Relaxed structures from a DFT study of W on Ag's site at the 1/2⟨110⟩ edge dislocation in Ag (Fm-3m)

They can include metastable forms and reference structures, such as a clean host or a free molecule. Learned potentials proposed many of the starting structures, and made any amorphous part.

The defect in the dipole's cell (Ag743W), relaxed in PBEsol with the first 500 atoms held:
744
Lattice="44.7243 0 0 0.0742 28.0606 2.4825 0 0 9.93" pbc="T T T"
Ag 2.851 1.278 0.74
Ag 5.831 1.37 0.713
Ag 8.823 1.406 0.7
Ag 11.834 1.407 0.698
Ag 14.84 1.382 0.706
Ag 21.371 8.113 0.733
Ag 38.652 0.923 0.821
Ag 41.619 1.02 0.801
Ag 44.594 1.149 0.772
Ag 2.205 8.219 0.763
Ag 18.615 8.267 0.823
Ag 4.942 8.344 0.886
Ag 15.89 8.344 0.969
Ag 7.666 8.354 1.034
Ag 10.408 8.318 1.119
Ag 13.159 8.323 1.093
Ag 7.291 3.689 1.427
Ag 10.323 3.689 1.405
Ag 13.361 3.683 1.412
Ag 16.388 3.652 1.448
Ag 1.283 3.509 1.516
Ag 19.396 3.549 1.497
Ag 4.277 3.631 1.471
Ag 28.517 10.221 1.529
Ag 31.339 10.193 1.513
Ag 34.165 10.188 1.512
Ag 36.99 10.206 1.524
Ag 39.812 10.262 1.542
Ag 34.188 3.17 1.587
Ag 37.128 3.201 1.586
Ag 40.073 3.27 1.574
Ag 43.03 3.377 1.551
Ag 25.702 10.288 1.553
Ag 22.903 10.407 1.585
Ag 42.62 10.367 1.566
Ag 0.684 10.513 1.605
Ag 20.121 10.562 1.635
Ag 39.712 17.345 1.584
Ag 3.462 10.659 1.667
Ag 6.243 10.733 1.748
Ag 17.342 10.686 1.708
Ag 42.49 17.479 1.653
Ag 0.55 17.631 1.697
Ag 3.353 17.748 1.724
Ag 6.171 17.817 1.743
Ag 14.646 17.824 1.748
Ag 9.02 10.729 1.817
Ag 11.79 10.718 1.832
Ag 14.562 10.723 1.789
Ag 8.997 17.844 1.758
Ag 11.822 17.844 1.761
Ag 8.808 5.973 2.09
Ag 11.844 5.965 2.076
Ag 14.892 5.957 2.115
Ag 17.975 5.896 2.209
Ag 5.738 5.956 2.161
Ag 41.464 5.625 2.344
Ag 23.972 5.651 2.331
Ag 44.409 5.737 2.311
Ag 21.005 5.773 2.288
Ag 2.676 5.865 2.253
Ag 38.246 19.675 2.345
Ag 29.819 5.511 2.363
Ag 32.726 5.492 2.366
Ag 35.631 5.503 2.367
Ag 38.542 5.545 2.361
Ag 26.904 5.562 2.354
Ag 35.565 12.558 2.35
Ag 38.371 12.588 2.378
Ag 41.173 12.672 2.41
Ag 43.964 12.809 2.443
Ag 7.437 27.154 2.445
Ag 10.408 27.176 2.444
Ag 13.383 27.163 2.445
Ag 2.026 12.96 2.481
Ag 18.78 12.996 2.5
Ag 4.818 13.067 2.527
Ag 40.976 19.775 2.482
Ag 40.269 26.726 2.541
Ag 43.249 26.849 2.509
Ag 1.503 26.981 2.479
Ag 4.472 27.089 2.455
Ag 7.614 13.105 2.576
Ag 10.404 13.104 2.605
Ag 13.193 13.098 2.594
Ag 15.985 13.076 2.55
Ag 43.745 19.926 2.555
Ag 1.839 20.052 2.575
Ag 4.688 20.14 2.578
Ag 7.549 20.188 2.581
Ag 10.413 20.203 2.584
Ag 13.275 20.193 2.583
Ag 37.287 26.649 2.564
Ag 1.36 1.215 3.238
Ag 4.34 1.331 3.207
Ag 7.325 1.394 3.187
Ag 10.328 1.41 3.181
Ag 13.339 1.399 3.183
Ag 16.335 1.353 3.197
Ag 31.307 7.837 3.17
Ag 34.17 7.833 3.171
Ag 25.595 7.933 3.179
Ag 28.447 7.867 3.174
Ag 37.033 7.854 3.174
Ag 39.893 7.911 3.177
Ag 22.768 8.042 3.195
Ag 42.737 8.008 3.181
Ag 0.821 8.142 3.21
Ag 36.953 14.933 3.188
Ag 39.749 14.986 3.238
Ag 37.169 0.891 3.308
Ag 40.134 0.966 3.295
Ag 43.105 1.082 3.269
Ag 19.987 8.192 3.252
Ag 3.578 8.291 3.299
Ag 42.539 15.107 3.282
Ag 0.601 15.26 3.319
Ag 17.251 8.322 3.375
Ag 6.304 8.363 3.445
Ag 3.395 15.386 3.351
Ag 6.198 15.457 3.383
Ag 9.004 15.478 3.409
Ag 11.808 15.476 3.415
Ag 14.612 15.46 3.395
Ag 0.195 22.325 3.434
Ag 3.134 22.431 3.405
Ag 6.052 22.502 3.391
Ag 8.961 22.537 3.387
Ag 11.866 22.54 3.388
Ag 14.774 22.515 3.392
Ag 14.527 8.338 3.522
Ag 41.941 22.197 3.485
Ag 9.034 8.334 3.572
Ag 11.785 8.315 3.603
Ag 38.895 22.092 3.571
Ag 5.781 3.67 3.93
Ag 8.806 3.692 3.894
Ag 11.843 3.686 3.887
Ag 14.876 3.675 3.91
Ag 41.549 3.32 4.047
Ag 44.516 3.442 4.017
Ag 2.778 3.575 3.977
Ag 17.894 3.609 3.955
Ag 27.108 10.249 4.022
Ag 29.928 10.204 4.002
Ag 32.752 10.188 3.993
Ag 35.578 10.193 3.999
Ag 38.402 10.228 4.015
Ag 24.3 10.341 4.05
Ag 41.218 10.309 4.035
Ag 38.321 17.31 4.025
Ag 35.658 3.181 4.069
Ag 38.599 3.23 4.064
Ag 44.016 10.436 4.065
Ag 21.511 10.482 4.09
Ag 2.073 10.59 4.115
Ag 41.101 17.405 4.104
Ag 18.733 10.634 4.151
Ag 4.852 10.708 4.189
Ag 15.952 10.715 4.233
Ag 43.88 17.557 4.16
Ag 1.949 17.695 4.195
Ag 4.76 17.789 4.216
Ag 7.584 17.835 4.234
Ag 10.41 17.846 4.244
Ag 13.234 17.837 4.239
Ag 43.327 24.556 4.23
Ag 1.575 24.684 4.197
Ag 4.529 24.784 4.176
Ag 7.472 24.844 4.168
Ag 10.412 24.866 4.168
Ag 13.353 24.854 4.169
Ag 7.633 10.738 4.27
Ag 10.406 10.721 4.314
Ag 13.175 10.72 4.3
Ag 40.337 24.427 4.273
Ag 16.433 5.937 4.64
Ag 7.278 5.972 4.6
Ag 10.327 5.968 4.559
Ag 13.363 5.963 4.571
Ag 19.499 5.839 4.736
Ag 4.199 5.92 4.693
Ag 28.363 5.532 4.842
Ag 31.273 5.498 4.847
Ag 34.178 5.494 4.849
Ag 37.086 5.52 4.848
Ag 25.441 5.602 4.827
Ag 40.001 5.581 4.837
Ag 22.495 5.708 4.795
Ag 42.932 5.678 4.812
Ag 1.173 5.801 4.769
Ag 34.163 12.555 4.823
Ag 36.968 12.568 4.845
Ag 39.773 12.623 4.877
Ag 42.57 12.736 4.909
Ag 0.633 12.886 4.944
Ag 39.609 19.711 4.902
Ag 2.988 27.04 4.948
Ag 5.954 27.127 4.931
Ag 14.869 27.143 4.93
Ag 8.922 27.17 4.926
Ag 11.896 27.174 4.927
Ag 3.421 13.022 4.986
Ag 17.383 13.045 5.007
Ag 6.216 13.094 5.035
Ag 42.354 19.851 5.01
Ag 38.779 26.68 5.037
Ag 41.759 26.784 5.008
Ag 44.739 26.916 4.976
Ag 9.01 13.107 5.078
Ag 11.798 13.101 5.087
Ag 14.588 13.092 5.058
Ag 0.425 19.994 5.052
Ag 3.261 20.101 5.06
Ag 6.118 20.168 5.062
Ag 8.981 20.199 5.065
Ag 11.844 20.201 5.067
Ag 14.705 20.178 5.064
Ag 44.594 1.149 5.736
Ag 2.851 1.278 5.705
Ag 5.831 1.37 5.678
Ag 8.823 1.406 5.665
Ag 11.834 1.407 5.663
Ag 14.84 1.382 5.671
Ag 29.877 7.848 5.654
Ag 32.739 7.832 5.652
Ag 35.602 7.84 5.655
Ag 27.019 7.895 5.659
Ag 38.464 7.878 5.658
Ag 24.177 7.982 5.667
Ag 41.318 7.954 5.66
Ag 21.371 8.113 5.698
Ag 44.147 8.07 5.673
Ag 2.206 8.219 5.728
Ag 38.352 14.95 5.695
Ag 41.145 15.039 5.744
Ag 38.651 0.923 5.786
Ag 41.619 1.02 5.766
Ag 18.615 8.267 5.788
Ag 43.932 15.184 5.784
Ag 1.997 15.329 5.818
Ag 4.796 15.429 5.849
Ag 4.942 8.344 5.851
Ag 15.89 8.344 5.934
Ag 16.013 15.44 5.86
Ag 7.601 15.472 5.88
Ag 10.407 15.479 5.898
Ag 13.21 15.471 5.89
Ag 43.437 22.262 5.939
Ag 1.668 22.382 5.9
Ag 4.594 22.471 5.879
Ag 7.507 22.523 5.871
Ag 10.414 22.542 5.87
Ag 13.32 22.531 5.872
Ag 7.666 8.354 5.999
Ag 40.428 22.137 6.005
Ag 10.408 8.318 6.084
Ag 13.159 8.323 6.058
Ag 4.277 3.631 6.436
Ag 7.291 3.689 6.392
Ag 10.324 3.689 6.37
Ag 13.361 3.683 6.378
Ag 16.388 3.652 6.413
Ag 40.073 3.27 6.54
Ag 43.03 3.377 6.516
Ag 1.283 3.509 6.481
Ag 19.396 3.549 6.462
Ag 28.517 10.221 6.494
Ag 31.34 10.193 6.478
Ag 34.165 10.188 6.477
Ag 36.99 10.206 6.489
Ag 25.702 10.289 6.518
Ag 39.812 10.262 6.507
Ag 42.62 10.367 6.531
Ag 39.712 17.345 6.549
Ag 34.188 3.17 6.552
Ag 37.128 3.201 6.55
Ag 22.903 10.407 6.55
Ag 0.684 10.512 6.57
Ag 20.121 10.562 6.6
Ag 3.462 10.659 6.632
Ag 42.49 17.479 6.618
Ag 8.942 24.859 6.65
Ag 6.243 10.733 6.713
Ag 17.343 10.687 6.673
Ag 0.55 17.631 6.662
Ag 3.353 17.748 6.689
Ag 6.171 17.817 6.708
Ag 8.997 17.844 6.723
Ag 11.822 17.844 6.725
Ag 14.646 17.824 6.713
Ag 41.834 24.489 6.733
Ag 0.092 24.622 6.695
Ag 3.054 24.738 6.667
Ag 6.001 24.819 6.653
Ag 14.825 24.834 6.654
Ag 11.883 24.864 6.651
Ag 9.02 10.73 6.781
Ag 11.79 10.718 6.797
Ag 14.563 10.723 6.754
Ag 38.835 24.379 6.779
Ag 11.843 5.965 7.041
Ag 5.738 5.956 7.126
Ag 8.807 5.973 7.055
Ag 14.893 5.957 7.08
Ag 2.676 5.865 7.218
Ag 17.974 5.896 7.174
Ag 29.819 5.511 7.328
Ag 32.726 5.492 7.331
Ag 35.631 5.503 7.332
Ag 38.542 5.546 7.326
Ag 26.904 5.562 7.319
Ag 41.464 5.625 7.309
Ag 23.972 5.651 7.296
Ag 44.409 5.737 7.276
Ag 21.005 5.773 7.252
Ag 35.565 12.558 7.314
Ag 38.371 12.589 7.343
Ag 38.246 19.675 7.31
Ag 41.173 12.673 7.375
Ag 43.964 12.809 7.408
Ag 2.026 12.96 7.446
Ag 40.976 19.775 7.447
Ag 1.503 26.981 7.444
Ag 4.472 27.089 7.42
Ag 7.437 27.154 7.41
Ag 10.408 27.176 7.409
Ag 13.383 27.163 7.411
Ag 18.78 12.996 7.465
Ag 4.818 13.067 7.492
Ag 7.614 13.105 7.541
Ag 15.985 13.076 7.515
Ag 43.745 19.926 7.52
Ag 1.839 20.052 7.54
Ag 4.688 20.14 7.543
Ag 7.549 20.188 7.546
Ag 10.413 20.203 7.549
Ag 13.275 20.193 7.548
Ag 37.287 26.649 7.529
Ag 40.269 26.726 7.506
Ag 43.249 26.849 7.474
Ag 10.404 13.104 7.57
Ag 13.192 13.098 7.559
Ag 10.327 1.41 8.146
Ag 13.339 1.398 8.148
Ag 31.307 7.837 8.135
Ag 34.17 7.833 8.136
Ag 25.595 7.933 8.144
Ag 28.447 7.867 8.139
Ag 37.033 7.854 8.139
Ag 39.893 7.911 8.141
Ag 42.737 8.008 8.146
Ag 43.105 1.082 8.234
Ag 1.36 1.215 8.203
Ag 4.34 1.331 8.172
Ag 7.325 1.394 8.152
Ag 16.335 1.353 8.162
Ag 22.768 8.043 8.16
Ag 0.821 8.142 8.175
Ag 19.987 8.192 8.217
Ag 36.954 14.932 8.153
Ag 39.749 14.986 8.203
Ag 42.539 15.107 8.247
Ag 37.169 0.891 8.273
Ag 40.134 0.966 8.26
Ag 3.578 8.291 8.264
Ag 17.251 8.322 8.34
Ag 0.601 15.26 8.284
Ag 3.395 15.386 8.316
Ag 6.198 15.457 8.348
Ag 6.304 8.363 8.41
Ag 9.004 15.478 8.374
Ag 11.808 15.476 8.38
Ag 14.612 15.46 8.36
Ag 41.941 22.198 8.45
Ag 0.196 22.325 8.399
Ag 3.134 22.43 8.37
Ag 6.052 22.502 8.356
Ag 8.961 22.537 8.352
Ag 11.866 22.54 8.353
Ag 14.774 22.515 8.357
Ag 9.034 8.333 8.537
Ag 14.527 8.338 8.487
Ag 38.895 22.092 8.536
Ag 11.785 8.315 8.568
Ag 2.778 3.575 8.942
Ag 17.894 3.609 8.92
Ag 5.782 3.67 8.895
Ag 8.805 3.692 8.86
Ag 11.843 3.686 8.852
Ag 14.877 3.675 8.874
Ag 35.658 3.181 9.034
Ag 38.599 3.23 9.029
Ag 41.55 3.319 9.012
Ag 44.516 3.442 8.982
Ag 27.108 10.249 8.987
Ag 29.928 10.204 8.967
Ag 32.752 10.188 8.958
Ag 35.578 10.193 8.964
Ag 38.402 10.228 8.98
Ag 24.3 10.341 9.015
Ag 41.218 10.309 9
Ag 44.016 10.436 9.03
Ag 38.321 17.309 8.989
Ag 21.51 10.483 9.055
Ag 2.073 10.59 9.08
Ag 18.732 10.634 9.116
Ag 41.101 17.405 9.068
Ag 43.88 17.557 9.124
Ag 4.529 24.783 9.141
Ag 7.472 24.844 9.133
Ag 10.413 24.866 9.133
Ag 13.353 24.854 9.134
Ag 4.852 10.708 9.154
Ag 7.633 10.737 9.235
Ag 15.952 10.715 9.198
Ag 1.949 17.695 9.159
Ag 4.761 17.789 9.18
Ag 7.584 17.835 9.198
Ag 10.41 17.847 9.208
Ag 13.234 17.837 9.203
Ag 40.337 24.427 9.238
Ag 43.327 24.556 9.195
Ag 1.575 24.684 9.162
Ag 10.405 10.721 9.279
Ag 13.175 10.721 9.265
Ag 10.328 5.968 9.524
Ag 13.363 5.963 9.535
Ag 16.434 5.937 9.606
Ag 7.278 5.973 9.566
Ag 1.173 5.801 9.734
Ag 19.5 5.839 9.701
Ag 4.199 5.92 9.658
Ag 28.363 5.532 9.807
Ag 31.273 5.498 9.812
Ag 34.178 5.494 9.814
Ag 37.086 5.52 9.813
Ag 25.441 5.602 9.792
Ag 40.001 5.581 9.802
Ag 22.495 5.708 9.76
Ag 42.932 5.678 9.777
Ag 34.163 12.555 9.788
Ag 36.968 12.568 9.81
Ag 39.773 12.623 9.842
Ag 42.57 12.736 9.874
Ag 0.633 12.886 9.909
Ag 39.609 19.711 9.866
Ag 44.739 26.916 9.94
Ag 2.988 27.04 9.912
Ag 5.954 27.127 9.895
Ag 14.869 27.143 9.894
Ag 8.921 27.17 9.89
Ag 11.896 27.174 9.892
Ag 3.421 13.022 9.951
Ag 17.383 13.045 9.972
Ag 6.216 13.094 10
Ag 9.01 13.106 10.043
Ag 14.588 13.092 10.023
Ag 42.354 19.851 9.974
Ag 0.425 19.994 10.016
Ag 3.261 20.101 10.024
Ag 6.118 20.168 10.026
Ag 8.981 20.199 10.029
Ag 11.844 20.201 10.031
Ag 14.705 20.178 10.028
Ag 38.779 26.68 10.001
Ag 41.759 26.784 9.972
Ag 11.798 13.101 10.052
Ag 29.877 7.848 10.619
Ag 32.739 7.832 10.617
Ag 35.602 7.84 10.62
Ag 27.019 7.895 10.624
Ag 38.464 7.878 10.623
Ag 24.177 7.982 10.632
Ag 41.318 7.954 10.625
Ag 44.147 8.07 10.638
Ag 38.352 14.95 10.66
Ag 41.145 15.039 10.708
Ag 43.932 15.184 10.748
Ag 1.997 15.329 10.782
Ag 4.796 15.429 10.813
Ag 16.014 15.439 10.824
Ag 7.601 15.472 10.844
Ag 4.595 22.471 10.843
Ag 7.507 22.523 10.835
Ag 10.414 22.542 10.834
Ag 13.32 22.531 10.836
Ag 10.406 15.479 10.862
Ag 13.21 15.471 10.854
Ag 43.437 22.262 10.903
Ag 1.668 22.382 10.864
Ag 40.428 22.137 10.969
Ag 3.054 24.739 11.631
Ag 6.002 24.819 11.617
Ag 14.825 24.834 11.618
Ag 8.943 24.859 11.614
Ag 11.883 24.864 11.615
Ag 38.835 24.379 11.743
Ag 41.834 24.489 11.697
Ag 0.092 24.622 11.659
Ag 17.826 1.31 0.729
Ag 26.766 0.947 0.817
Ag 29.733 0.875 0.828
Ag 32.71 0.855 0.826
Ag 35.684 0.869 0.827
Ag 23.794 1.052 0.795
Ag 20.809 1.188 0.762
Ag 22.385 3.413 1.538
Ag 28.305 3.214 1.582
Ag 31.246 3.172 1.585
Ag 25.353 3.295 1.568
Ag 25.841 17.381 1.596
Ag 23.068 17.531 1.663
Ag 20.275 17.666 1.702
Ag 17.468 17.77 1.729
Ag 30.048 19.687 2.216
Ag 32.782 19.719 2.151
Ag 35.523 19.695 2.199
Ag 32.762 12.554 2.338
Ag 27.154 12.612 2.387
Ag 29.957 12.568 2.355
Ag 24.357 12.711 2.422
Ag 27.332 19.716 2.368
Ag 21.569 12.855 2.46
Ag 24.612 19.84 2.507
Ag 25.285 26.755 2.537
Ag 22.301 26.888 2.507
Ag 19.323 27.015 2.47
Ag 16.353 27.111 2.452
Ag 21.823 19.965 2.561
Ag 18.992 20.08 2.577
Ag 16.137 20.155 2.582
Ag 31.267 26.626 2.573
Ag 34.282 26.62 2.567
Ag 28.266 26.662 2.559
Ag 19.319 1.252 3.228
Ag 28.582 14.95 3.196
Ag 31.376 14.928 3.155
Ag 34.163 14.928 3.152
Ag 25.789 15.019 3.247
Ag 28.251 0.903 3.307
Ag 31.222 0.862 3.308
Ag 34.196 0.855 3.309
Ag 25.281 0.994 3.291
Ag 22.299 1.125 3.262
Ag 23.002 15.154 3.289
Ag 20.214 15.299 3.328
Ag 17.416 15.407 3.361
Ag 20.636 22.357 3.435
Ag 17.694 22.453 3.404
W 26.593 22.104 3.536
Ag 23.647 22.244 3.491
Ag 29.62 22.064 3.618
Ag 32.747 22.066 3.672
Ag 35.809 22.061 3.652
Ag 32.775 17.313 3.92
Ag 35.544 17.302 3.946
Ag 23.872 3.349 4.037
Ag 20.889 3.484 4.004
Ag 27.225 17.338 4.036
Ag 30.006 17.302 3.957
Ag 29.776 3.188 4.066
Ag 32.719 3.167 4.069
Ag 26.831 3.252 4.056
Ag 24.452 17.452 4.115
Ag 21.671 17.598 4.165
Ag 18.872 17.724 4.199
Ag 16.058 17.801 4.22
Ag 22.224 24.593 4.228
Ag 19.253 24.714 4.194
Ag 16.297 24.804 4.174
Ag 28.17 24.344 4.299
Ag 31.226 24.332 4.335
Ag 34.284 24.338 4.34
Ag 37.326 24.35 4.315
Ag 25.225 24.451 4.269
Ag 34.155 19.714 4.642
Ag 31.405 19.707 4.653
Ag 36.888 19.676 4.749
Ag 31.361 12.558 4.825
Ag 28.675 19.681 4.772
Ag 28.555 12.584 4.852
Ag 25.754 12.653 4.888
Ag 22.962 12.78 4.922
Ag 25.966 19.769 4.925
Ag 17.839 27.067 4.942
Ag 20.174 12.93 4.962
Ag 23.204 19.886 5.022
Ag 29.756 26.63 5.046
Ag 35.784 26.627 5.049
Ag 26.776 26.708 5.035
Ag 23.795 26.821 5.004
Ag 20.812 26.954 4.97
Ag 20.408 20.027 5.052
Ag 17.567 20.122 5.062
Ag 32.77 26.616 5.05
Ag 32.768 14.932 5.631
Ag 35.558 14.927 5.648
Ag 20.811 1.186 5.728
Ag 17.827 1.31 5.693
Ag 29.98 14.931 5.655
Ag 27.185 14.974 5.704
Ag 29.738 0.882 5.793
Ag 32.707 0.852 5.79
Ag 35.682 0.867 5.791
Ag 26.767 0.952 5.781
Ag 23.79 1.058 5.761
Ag 24.394 15.077 5.752
Ag 21.607 15.226 5.791
Ag 18.816 15.361 5.827
Ag 22.109 22.298 5.932
Ag 19.157 22.41 5.901
Ag 16.232 22.487 5.879
Ag 28.089 22.084 6.036
Ag 25.12 22.181 5.978
Ag 31.222 22.062 6.133
Ag 37.351 22.068 6.101
Ag 34.281 22.065 6.153
Ag 31.389 17.312 6.413
Ag 34.159 17.31 6.407
Ag 28.305 3.216 6.548
Ag 25.353 3.296 6.533
Ag 22.383 3.417 6.505
Ag 28.617 17.305 6.476
Ag 36.932 17.297 6.465
Ag 31.249 3.176 6.551
Ag 25.835 17.378 6.56
Ag 23.062 17.521 6.625
Ag 20.275 17.667 6.666
Ag 17.467 17.769 6.693
Ag 23.713 24.526 6.73
Ag 20.733 24.657 6.693
Ag 17.772 24.765 6.664
Ag 29.706 24.339 6.804
Ag 32.754 24.337 6.823
Ag 35.808 24.342 6.814
Ag 26.705 24.422 6.793
Ag 32.779 19.72 7.113
Ag 30.04 19.69 7.186
Ag 35.523 19.695 7.166
Ag 29.957 12.567 7.32
Ag 32.761 12.557 7.304
Ag 27.319 19.694 7.337
Ag 27.154 12.611 7.351
Ag 24.357 12.708 7.387
Ag 21.569 12.855 7.425
Ag 19.323 27.015 7.438
Ag 16.354 27.111 7.416
Ag 24.587 19.822 7.46
Ag 21.812 19.964 7.525
Ag 18.988 20.079 7.543
Ag 16.136 20.154 7.545
Ag 31.261 26.621 7.529
Ag 34.277 26.617 7.533
Ag 28.271 26.669 7.532
Ag 25.282 26.763 7.508
Ag 22.302 26.887 7.467
Ag 31.374 14.935 8.12
Ag 34.163 14.929 8.117
Ag 22.3 1.122 8.228
Ag 19.318 1.252 8.191
Ag 28.582 14.945 8.162
Ag 25.789 15.012 8.213
Ag 28.25 0.905 8.27
Ag 31.224 0.865 8.276
Ag 34.196 0.856 8.273
Ag 25.281 0.994 8.254
Ag 23.002 15.151 8.255
Ag 20.214 15.3 8.292
Ag 17.416 15.407 8.325
Ag 23.603 22.235 8.449
Ag 20.632 22.358 8.399
Ag 17.693 22.454 8.371
Ag 26.628 22.118 8.52
Ag 29.692 22.068 8.595
Ag 32.755 22.067 8.637
Ag 35.81 22.062 8.617
Ag 30.004 17.308 8.923
Ag 32.776 17.315 8.884
Ag 35.544 17.302 8.912
Ag 26.83 3.25 9.024
Ag 29.775 3.187 9.033
Ag 32.719 3.168 9.034
Ag 23.872 3.349 9.003
Ag 20.891 3.483 8.968
Ag 27.227 17.333 9
Ag 24.45 17.446 9.077
Ag 21.67 17.598 9.132
Ag 16.297 24.804 9.141
Ag 18.874 17.724 9.163
Ag 16.059 17.801 9.187
Ag 25.208 24.461 9.242
Ag 22.223 24.591 9.191
Ag 19.249 24.716 9.159
Ag 31.235 24.339 9.299
Ag 34.286 24.34 9.305
Ag 28.211 24.369 9.286
Ag 37.324 24.35 9.282
Ag 31.409 19.712 9.618
Ag 34.154 19.714 9.606
Ag 28.677 19.688 9.737
Ag 36.888 19.676 9.714
Ag 28.554 12.582 9.818
Ag 31.361 12.558 9.789
Ag 25.753 12.65 9.854
Ag 22.962 12.779 9.888
Ag 20.175 12.931 9.926
Ag 25.955 19.736 9.883
Ag 20.813 26.952 9.935
Ag 17.837 27.068 9.908
Ag 23.209 19.891 9.986
Ag 20.407 20.027 10.021
Ag 17.565 20.122 10.028
Ag 29.767 26.643 10.016
Ag 32.769 26.617 10.016
Ag 35.786 26.628 10.013
Ag 26.776 26.704 9.999
Ag 23.792 26.823 9.97
Ag 29.981 14.93 10.619
Ag 32.77 14.931 10.596
Ag 35.558 14.927 10.613
Ag 27.185 14.973 10.668
Ag 24.394 15.08 10.717
Ag 21.608 15.228 10.758
Ag 18.816 15.361 10.791
Ag 16.232 22.488 10.844
Ag 22.116 22.297 10.911
Ag 19.161 22.41 10.864
Ag 25.142 22.173 10.983
Ag 28.135 22.088 11.063
Ag 31.231 22.065 11.118
Ag 34.283 22.066 11.117
Ag 37.35 22.068 11.066
Ag 28.617 17.306 11.439
Ag 31.39 17.31 11.378
Ag 34.16 17.31 11.373
Ag 36.933 17.297 11.429
Ag 17.775 24.764 11.631
Ag 23.703 24.531 11.691
Ag 20.737 24.655 11.657
Ag 32.759 24.34 11.791
Ag 35.806 24.342 11.78
Ag 26.705 24.393 11.763
Ag 29.733 24.353 11.77
